DFT results

| compound | symmetry | functional | result | experimental value |
|---|---|---|---|---|
| orthorhombic In₂AsSeBr | Pmn2₁ | a calculation of effective masses (r2SCAN on HSE06's structure, without spin-orbit coupling) | hole effective mass in the lightest direction 0.14 mₑ; VB1–VB2 splitting at the VBM 0.42 eV; minimum interband spacing to the next-higher band over near-edge electron states 1.06 eV; minimum energy spacing between the highest and second-highest valence bands near the band edge 0.22 eV; r2SCAN mean effective mass m* of the heavier carrier type 0.37 mₑ | - |
| orthorhombic potassium difluorophosphate (KPO₂F₂) | Pnma | r2SCAN meta-GGA | mass density 2.52 g/cm^3; energy relative to the most stable decomposition products 4 meV per atom; cohesion energy 4.65 eV atom⁻¹ | - |
| cubic PaP | Fm3̄m | PBEsol with the coupling to phonons | Sommerfeld constant γ 5.23 mJ/(mol K²) | - |
| β-salt of tartar | C2/c | r2SCAN, of the electrons alone, at long wavelengths | refractive index (RI) 1.514; birefringence Δn 0.123 | K2CO3 (phase not stated): refractive index 1.531 (anisotropic crystal) |
| hexagonal TlNi | P6/mmm | DFT-LDA | formation enthalpy 0.05 eV atom⁻¹ | - |
| hexagonal VAgS₂ | P6̄m2 | r2SCAN meta-GGA | V/N 17.5 Å^3/atom | - |
| cubic PtGeSe | P2₁3 | r2SCAN+rVV10, averaged at 300 K | average hole effective mass 0.30 mₑ | - |
| YNiP | P-6m2 | r2SCAN, from the optical spectrum | Drude plasma energy ħω_p 4.15 eV | - |
| rhombohedral strontium nitride bromide (Sr₂NBr) | R3̄m | r2SCAN+rVV10 | mass density 4.63 g/cm^3; energy relative to the most stable decomposition products -117 meV per atom; cohesion energy 4.11 eV atom⁻¹ | - |
| trigonal Y₂CBr₂ | P3̄m1 | r2SCAN+rVV10 | V/N 23.7 Å^3/atom | - |
| tetragonal PdK₂H₄ | I4/mmm | r2SCAN+rVV10 | pressure coefficient of the mean refractive index 22.73 10⁻³ per GPa; maximum stress-optic constant C 9.8 per TPa; highest AO figure of merit for longitudinal acoustic waves 10.24 10⁻¹⁵ s³/kg; maximum Brillouin figure of merit n⁷p²/(ρv) 140.4 10⁻⁹ m² s/kg | - |
| rhombohedral GaNaBr₃ | R3̄ | r2SCAN meta-GGA | V/N 31.0 Å^3/atom | - |
| rhombohedral As₂TeSe₂ | R3̄m | vdW-DF-cx | mass density 6.05 g/cm^3; DOS at the Fermi level 0.00 per eV per atom | - |
| Na4AlGe | P4/nmm | DFT (PBEsol) | mass density 1.84 g/cm^3; DOS at the Fermi level 0.32 per eV per atom | - |
| hexagonal AlZn | P6₃/mmc | DFT (PBEsol) | mass density 5.03 g/cm^3; DOS at the Fermi level 0.34 per eV per atom | - |
| cubic AlZnLi₂ | F4̄3m | r2SCAN meta-GGA | net spin moment 0.00 μB per atom | - |